First-principles data

Q: What does DFT-PBEsol give for a (100)-oriented orthorhombic NiHfGe surface (Pnma) (d_slab = 6.4 Å)?
A: The workfunction is 4.56 eV.

Task: estimate the r2SCAN+rVV10 result for a (100)-oriented β-WB surface (d_slab = 9.5 Å).
Answer: density of states within about 0.2 eV of the Fermi energy 0.403 states/eV per atom